According to r²SCAN, zincblende SiGe has a K_0 of 85 GPa. At the GGA-PBEsol level, In₄As₃P (space group P4̄3m) shows a K_0 of 58 GPa. At the MACE-MPA-0+D3(BJ) (machine-learned potential) level, Sn₃ZnO₄ (space group Pmm2) shows a K_0 of 42 GPa. At the PET-OMat-S (machine-learned potential) level, GeSi₄C₄Sn (space group Imm2) shows a K_0 of 147 GPa. According to EAM (force field), CuAl3 (space group C2/m) has a K_0 of 151 GPa. At the SevenNet-l3i5 (machine-learned potential) level, Nb₂As₃ (space group C2/m) shows a K_0 of 93 GPa. At the MACE-MPA-0+D3(BJ) (machine-learned potential) level, YSc₂N₃ (space group C2/m) shows a K_0 of 184 GPa. According to GGA-PBE, PtNi2TeO6 (space group R3) has a K_0 of 145 GPa.